DFT results

At the HSE06 level, an interstitial Ni atom in monoclinic hafnium(IV) oxide (overall spin moment 1 μB when the defect charge is -1, 0 μB when it is -2) (remark: one charge is never the lowest (negative U); a lower electronic state was found; such energies were too low in their lab check) shows a vertical photoionization energy for electron emission from charge state -2 of 2.38 eV.

At the HISS level, interstitial Ni in α-Al2O3 (R-3c) (net spin 0 μB at charge 0 and 1 μB at charge -1) (remark: one charge is never the lowest (negative U); such values missed their lab check) shows a vertical photoionization energy for electron emission from charge state -1 of 2.50 eV and a vertical emission energy for radiative hole capture at charge state -1 of 6.95 eV.